Calculated properties

Q: What does DFT (r2SCAN) give for AlAu$_{3}$Pd$_{12}$ in P4/mmm, #123?
A: The field gradient Vzz (Al) is -0.43 ×10²¹ V/m², the field gradient's asymmetry (Al) is 0.00, the quadrupole coupling size (Al) is 1.52 MHz and the highest NQR line (Al) is 0.457 MHz.

Task: estimate the DFT (r2SCAN) result for AlCr$_{3}$V$_{4}$ in P4/mmm, #123.
Answer: field gradient Vzz (V) 1.50 ×10²¹ V/m², field gradient's asymmetry (V) 0.98, quadrupole coupling size (V) 1.88 MHz, highest NQR line (V) 0.362 MHz, field gradient Vzz (Al) 0.11 ×10²¹ V/m² and field gradient's asymmetry (Al) 0.00

Task: estimate the DFT (r2SCAN) result for MoRh2Cu in Pmmn.
Answer: field gradient Vzz (Mo) 2.37 ×10²¹ V/m², field gradient's asymmetry (Mo) 0.55, quadrupole coupling size (Mo) 1.26 MHz, highest NQR line (Mo) 0.359 MHz, field gradient Vzz (Rh) -2.69 ×10²¹ V/m² and field gradient's asymmetry (Rh) 0.11

Task: estimate the DFT (r2SCAN) result for Mg$_{3}$NiY$_{10}$ in P6$_{3}$/mmc, #194.
Answer: field gradient Vzz (Mg) 0.12 ×10²¹ V/m², field gradient's asymmetry (Mg) 0.30, quadrupole coupling size (Mg) 0.582 MHz, highest NQR line (Mg) 0.172 MHz, field gradient Vzz (Ni) 8.28 ×10²¹ V/m² and field gradient's asymmetry (Ni) 0.00

Q: What does DFT (r2SCAN) give for Ca$_{4}$Ir$_{6}$O$_{19}$ in I23, #197?
A: The field gradient Vzz (Ca) is -1.77 ×10²¹ V/m², the field gradient's asymmetry (Ca) is 0.00, the quadrupole coupling size (Ca) is 1.74 MHz and the highest NQR line (Ca) is 0.374 MHz.

Task: estimate the DFT (r2SCAN) result for Au$_{6}$Hf$_{2}$Mg in C2/m, #12.
Answer: field gradient Vzz (Mg) 0.24 ×10²¹ V/m², field gradient's asymmetry (Mg) 0.31, quadrupole coupling size (Mg) 1.16 MHz, highest NQR line (Mg) 0.341 MHz, field gradient Vzz (Hf) -5.98 ×10²¹ V/m² and field gradient's asymmetry (Hf) 0.78

Q: What does DFT (r2SCAN) give for As$_{2}$CoMg$_{2}$Ni in Ibam, #72?
A: The field gradient Vzz (As) is -6.35 ×10²¹ V/m², the field gradient's asymmetry (As) is 0.15, the quadrupole coupling size (As) is 47.8 MHz and the highest NQR line (As) is 24.0 MHz.

Q: What does DFT (r2SCAN) give for Mg$_{4}$N$_{4}$Sn in P-1, #2?
A: The field gradient Vzz (Sn) is -12.7 ×10²¹ V/m² and the field gradient's asymmetry (Sn) is 0.41.

Task: estimate the DFT (r2SCAN) result for ScRu2Al2 in P4/mbm.
Answer: field gradient Vzz (Sc) 2.70 ×10²¹ V/m², field gradient's asymmetry (Sc) 0.00, quadrupole coupling size (Sc) 14.4 MHz, highest NQR line (Sc) 3.08 MHz, field gradient Vzz (Ru) -11.0 ×10²¹ V/m² and field gradient's asymmetry (Ru) 0.00

Task: estimate the DFT (r2SCAN) result for CaPd3In2 in P63/mmc.
Answer: field gradient Vzz (Ca) -1.02 ×10²¹ V/m², field gradient's asymmetry (Ca) 0.00, quadrupole coupling size (Ca) 1.00 MHz, highest NQR line (Ca) 0.215 MHz, field gradient Vzz (In) 9.41 ×10²¹ V/m² and field gradient's asymmetry (In) 0.00

Task: estimate the r2SCAN+U result for Cr$_{2}$MnO$_{6}$Zn in R3, #146.
Answer: field gradient Vzz (Zn) 4.21 ×10²¹ V/m², field gradient's asymmetry (Zn) 0.00, quadrupole coupling size (Zn) 12.4 MHz, highest NQR line (Zn) 3.72 MHz, field gradient Vzz (Mn) 0.53 ×10²¹ V/m² and field gradient's asymmetry (Mn) 0.00

Q: What does DFT (r2SCAN) give for CuS$_{3}$ScSr in P2$_{1}$/m, #11?
A: The field gradient Vzz (Sr) is 2.03 ×10²¹ V/m², the field gradient's asymmetry (Sr) is 0.65, the quadrupole coupling size (Sr) is 15.0 MHz, the highest NQR line (Sr) is 2.41 MHz, the field gradient Vzz (Cu) is 1.20 ×10²¹ V/m² and the field gradient's asymmetry (Cu) is 0.61.

Task: estimate the r2SCAN+rVV10 result for K2ScP2S7 in P-1.
Answer: field gradient Vzz (Sc) -1.76 ×10²¹ V/m², field gradient's asymmetry (Sc) 0.74, quadrupole coupling size (Sc) 9.38 MHz and highest NQR line (Sc) 1.89 MHz

Task: estimate the DFT (r2SCAN) result for Ca2SiO4 in P21/m.
Answer: field gradient Vzz (Si) 1.27 ×10²¹ V/m² and field gradient's asymmetry (Si) 0.26

Task: estimate the DFT (r2SCAN) result for Al$_{8}$Ca$_{3}$Mg in R3m, #160.
Answer: field gradient Vzz (Mg) -0.13 ×10²¹ V/m², field gradient's asymmetry (Mg) 0.00, quadrupole coupling size (Mg) 0.647 MHz and highest NQR line (Mg) 0.194 MHz

Task: estimate the DFT (r2SCAN) result for Ir$_{3}$K$_{2}$O$_{9}$ in I23, #197.
Answer: field gradient Vzz (K) 3.58 ×10²¹ V/m², field gradient's asymmetry (K) 0.00, quadrupole coupling size (K) 5.21 MHz and highest NQR line (K) 2.61 MHz

Q: What does DFT (r2SCAN) give for Au$_{2}$Ga$_{2}$LaY in P-3m1, #164?
A: The field gradient Vzz (Ga) is 10.2 ×10²¹ V/m², the field gradient's asymmetry (Ga) is 0.00, the quadrupole coupling size (Ga) is 42.0 MHz and the highest NQR line (Ga) is 21.0 MHz.

Q: What does r2SCAN+rVV10 give for BaBi$_{6}$Y$_{5}$ in C2/m, #12?
A: The field gradient Vzz (Ba) is 0.55 ×10²¹ V/m², the field gradient's asymmetry (Ba) is 0.31, the quadrupole coupling size (Ba) is 3.11 MHz and the highest NQR line (Ba) is 1.58 MHz.

Q: What does r2SCAN+U give for Sr2MnFeO6 in Fm-3m?
A: The field gradient Vzz (Sr) is 0.00 ×10²¹ V/m², the field gradient Vzz (Mn) is 0.00 ×10²¹ V/m², the field gradient Vzz (Fe) is 0.00 ×10²¹ V/m², the field gradient Vzz (O) is 11.4 ×10²¹ V/m², the field gradient's asymmetry (O) is 0.00 and the quadrupole coupling size (O) is 7.03 MHz.

Task: estimate the DFT (r2SCAN) result for As$_{2}$HoO$_{6}$Tl$_{3}$ in P-3m1, #164.
Answer: field gradient Vzz (As) -24.4 ×10²¹ V/m², field gradient's asymmetry (As) 0.00, quadrupole coupling size (As) 184 MHz, highest NQR line (As) 91.9 MHz, field gradient Vzz (O) 8.64 ×10²¹ V/m² and field gradient's asymmetry (O) 0.05

Q: What does DFT (r2SCAN) give for MnFeB in Cmcm?
A: The field gradient Vzz (Mn) is 1.33 ×10²¹ V/m², the field gradient's asymmetry (Mn) is 0.16, the quadrupole coupling size (Mn) is 10.6 MHz, the highest NQR line (Mn) is 3.17 MHz, the field gradient Vzz (Fe) is -0.51 ×10²¹ V/m² and the field gradient's asymmetry (Fe) is 0.02.

Task: estimate the DFT (r2SCAN) result for Ni$_{10}$SrZr in Pmmm, #47.
Answer: field gradient Vzz (Sr) 5.02 ×10²¹ V/m², field gradient's asymmetry (Sr) 0.18, quadrupole coupling size (Sr) 37.0 MHz, highest NQR line (Sr) 6.16 MHz, field gradient Vzz (Zr) 9.11 ×10²¹ V/m² and field gradient's asymmetry (Zr) 0.20

Task: estimate the DFT (r2SCAN) result for Bi$_{2}$CoHf$_{6}$ in P-62m, #189.
Answer: field gradient Vzz (Co) 6.56 ×10²¹ V/m², field gradient's asymmetry (Co) 0.00, quadrupole coupling size (Co) 66.6 MHz, highest NQR line (Co) 14.3 MHz, field gradient Vzz (Bi) -4.75 ×10²¹ V/m² and field gradient's asymmetry (Bi) 0.00

Task: estimate the r2SCAN+U result for K2CoO2 in P21/c.
Answer: field gradient Vzz (Co) 3.75 ×10²¹ V/m², field gradient's asymmetry (Co) 0.24, quadrupole coupling size (Co) 38.1 MHz and highest NQR line (Co) 8.12 MHz

Task: estimate the r2SCAN+U result for AgCuF4 in I4/mcm.
Answer: field gradient Vzz (Ag) 9.66 ×10²¹ V/m², field gradient's asymmetry (Ag) 0.00, field gradient Vzz (Cu) -17.0 ×10²¹ V/m², field gradient's asymmetry (Cu) 0.05, quadrupole coupling size (Cu) 90.6 MHz and highest NQR line (Cu) 45.3 MHz

Q: What does DFT (r2SCAN) give for Zr6AgIn in Pm-3?
A: The field gradient Vzz (Zr) is 10.9 ×10²¹ V/m², the field gradient's asymmetry (Zr) is 0.23, the quadrupole coupling size (Zr) is 46.5 MHz, the highest NQR line (Zr) is 13.8 MHz, the field gradient Vzz (Ag) is 0.00 ×10²¹ V/m² and the field gradient Vzz (In) is 0.00 ×10²¹ V/m².

Q: What does DFT (r2SCAN) give for BaSn(PO4)2 in P-3?
A: The field gradient Vzz (P) is -2.75 ×10²¹ V/m² and the field gradient's asymmetry (P) is 0.00.

Task: estimate the DFT (r2SCAN) result for Ag$_{6}$LaZn$_{6}$ in Immm, #71.
Answer: field gradient Vzz (La) 3.53 ×10²¹ V/m², field gradient's asymmetry (La) 0.60, quadrupole coupling size (La) 17.6 MHz and highest NQR line (La) 3.63 MHz

Task: estimate the DFT (r2SCAN) result for CaNiPdSi$_{2}$ in I-4m2, #119.
Answer: field gradient Vzz (Si) 1.31 ×10²¹ V/m² and field gradient's asymmetry (Si) 0.29

Task: estimate the r2SCAN+U result for kalsilite-type FeKO$_{4}$Si.
Answer: field gradient Vzz (Si) 0.42 ×10²¹ V/m² and field gradient's asymmetry (Si) 0.00

Task: estimate the r2SCAN+rVV10 result for Cd$_{2}$Cs$_{2}$SSe$_{2}$ in C2/m, #12.
Answer: field gradient Vzz (Se) -9.43 ×10²¹ V/m², field gradient's asymmetry (Se) 0.81, field gradient Vzz (S) 13.8 ×10²¹ V/m², field gradient's asymmetry (S) 0.14, quadrupole coupling size (S) 23.1 MHz and highest NQR line (S) 11.6 MHz

Task: estimate the DFT (r2SCAN) result for CuPdPtTi in I-4m2, #119.
Answer: field gradient Vzz (Ti) -1.27 ×10²¹ V/m², field gradient's asymmetry (Ti) 0.00, quadrupole coupling size (Ti) 7.58 MHz, highest NQR line (Ti) 1.62 MHz, field gradient Vzz (Pd) 4.41 ×10²¹ V/m² and field gradient's asymmetry (Pd) 0.00